DFT results

intermetallic Ta₅W₃ (R32, No. 155), +2% uniaxial strain parallel to [0001] / vdW-DF-C09 / density of states within about 0.2 eV of the Fermi level 1.098 states/eV per atom
Nb (Im-3m), +1.8% shear strain between [110] and [001] / r2SCAN / density of states within about 0.2 eV of the Fermi level 1.480 states/eV per atom / mean Fermi velocity 5.756 10⁵ m/s
InCu2Sn4 (R-3m) / BEEF-vdW / density of states within about 0.2 eV of the Fermi level 0.394 states/eV per atom
hafnium zirconium vanadium selenide HfZrVSe₆ (R3, No. 146), lattice parameters set to HfZrVS₆ values / optB88-vdW / density of states within about 0.2 eV of the Fermi level 0.482 states/eV per atom / spin polarisation near the Fermi level 76.35 % / largest spin moment on one atom 1.208 μB
intermetallic Fe₆PtPd (Fm3̄m, No. 225), uniaxially strained by +1.5% along [001], zero transverse strain / PBEsol / density of states within about 0.2 eV of the Fermi level 1.090 states/eV per atom / spin polarisation near the Fermi level -63.24 % / largest spin moment on one atom 2.647 μB / magnetocrystalline anisotropy (positive for an easy axis) -0.030 meV/atom / magnetocrystalline anisotropy per volume (positive for an easy axis) -0.377 MJ/m³ / orbital moment of the most magnetic element 0.073 μB
L12 Ru₃Nb, uniaxially strained by +2.4% along [110], zero transverse strain / r2SCAN / density of states within about 0.2 eV of the Fermi level 1.114 states/eV per atom / mean Fermi velocity 4.797 10⁵ m/s / uniaxial stress, positive in tension 10.59 GPa
GaV₂C MAX phase, (0001)-plane biaxial strain: -1% / rev-vdW-DF2 / density of states within about 0.2 eV of the Fermi level 0.585 states/eV per atom
CrRu2 (C2/m) / PBEsol / density of states within about 0.2 eV of the Fermi level 1.032 states/eV per atom
intermetallic Pd₃In₂Sn₃ (R3̄m, No. 166), at 10 GPa / r2SCAN+rVV10+SOC / density of states within about 0.2 eV of the Fermi level 0.338 states/eV per atom
B2 lanthanum phosphide / N12 / density of states within about 0.2 eV of the Fermi level 0.422 states/eV per atom
Ta₂HfS₂Se₄ (P3m1, No. 156) / r2SCAN+rVV10 / density of states within about 0.2 eV of the Fermi level 0.592 states/eV per atom
intermetallic PdPt₃In₄ (Im3̄m, No. 229), +1.5% uniaxial strain parallel to [110] / LDA / density of states within about 0.2 eV of the Fermi level 0.373 states/eV per atom
platinum bismuth selenide PtBiSe (Pmn2₁, No. 31) / BEEF-vdW / density of states within about 0.2 eV of the Fermi level 0.554 states/eV per atom
intermetallic Nb₃RuMo₄ (P4/mmm, No. 123) / HSE06 / density of states within about 0.2 eV of the Fermi level 0.668 states/eV per atom / shear modulus (Hill average) 78.95 GPa / Young's modulus (Hill average) 214.4 GPa / elastic constant C11 381.2 GPa / elastic constant C12 206.4 GPa / elastic constant C13 169.7 GPa
WAs₂ (tungsten diarsenide) (C2/m, No. 12), +2.4% biaxial strain parallel to (100), zero out-of-plane strain / PBEsol / density of states within about 0.2 eV of the Fermi level 0.403 states/eV per atom / energy relative to the unstrained cell 20.82 meV/atom / mean in-plane stress, positive in tension 7.929 GPa
Hf2NbSe3Te3 (P3m1), -1% biaxial strain in the (0001) plane / LDA / density of states within about 0.2 eV of the Fermi level 0.447 states/eV per atom
intermetallic Mg₄Pd₃Cd (R3̄m, No. 166) / r2SCAN / density of states within about 0.2 eV of the Fermi level 0.344 states/eV per atom / shear modulus (Hill average) 31.03 GPa / Young's modulus (Hill average) 83.26 GPa / elastic constant C11 148.9 GPa / elastic constant C12 66.51 GPa / elastic constant C13 49.49 GPa
AuPbBi (F-43m) / r2SCAN / density of states within about 0.2 eV of the Fermi level 0.361 states/eV per atom
HfTi2Pt (Ama2) / r2SCAN / density of states within about 0.2 eV of the Fermi level 1.164 states/eV per atom
intermetallic CsNaMgPb (Ama2, No. 40), -1.5% uniaxial strain parallel to [001] / r2SCAN+rVV10 (remark: doubtful: the average over energy may be far from the value at the Fermi level itself, and can even change the other way) / density of states within about 0.2 eV of the Fermi level 0.287 states/eV per atom
barium carbide Ba₃C (Cmme, No. 67) / HSE06 / density of states within about 0.2 eV of the Fermi level 1.136 states/eV per atom
hafnium rhodium phosphide HfRh₂P₂ (P3̄m1, No. 164), lattice parameters set to HfCo₂P₂ values / rMS-RPBEl / density of states within about 0.2 eV of the Fermi level 0.426 states/eV per atom
Cl (chlorine) (I4/mmm, No. 139) / optB88-vdW / density of states within about 0.2 eV of the Fermi level 0.461 states/eV per atom / mean Fermi velocity 10.99 10⁵ m/s
ordered LaSe₀.₈S₀.₂ (I4/mmm, No. 139) / HSE06 / density of states within about 0.2 eV of the Fermi level 0.493 states/eV per atom
Ge₇C (Pm, No. 6) / HSE06 / density of states within about 0.2 eV of the Fermi level 0.046 states/eV per atom
intermetallic CaIr₂Pb₇ (I4/mmm, No. 139) / optB88-vdW / density of states within about 0.2 eV of the Fermi level 0.585 states/eV per atom
intermetallic MoRh₆Ga (P4/mmm, No. 123), -1.2% uniaxial strain parallel to [100] / PBEsol / density of states within about 0.2 eV of the Fermi level 0.674 states/eV per atom / energy relative to the unstrained cell 2.525 meV/atom / uniaxial stress, positive in tension -5.057 GPa
Ta2CrMn3 (R-3m), spins 120° order / LDA (remark: doubtful) / density of states within about 0.2 eV of the Fermi level 1.722 states/eV per atom / energy relative to the parallel start -0.002 meV per Mn atom
intermetallic YbCoIn₅ (P4/mmm, No. 123) / PBEsol / density of states within about 0.2 eV of the Fermi level 0.401 states/eV per atom
intermetallic MoW₆Al (P4/mmm, No. 123) / OFR2 / density of states within about 0.2 eV of the Fermi level 0.587 states/eV per atom
Ni2Fe (P2/m) / PBEsol / density of states within about 0.2 eV of the Fermi level 0.925 states/eV per atom / spin polarisation near the Fermi level -63.08 % / largest spin moment on one atom 2.593 μB
palladium germanide Pd₂Ge (I4/mmm, No. 139) / PBEsol / density of states within about 0.2 eV of the Fermi level 0.303 states/eV per atom / mean Fermi velocity 8.972 10⁵ m/s / shear modulus (Hill average) 37.87 GPa / Young's modulus (Hill average) 105.4 GPa / energy relative to the P-62m structure 112.8 meV/atom / Poisson's ratio (Hill average) 0.391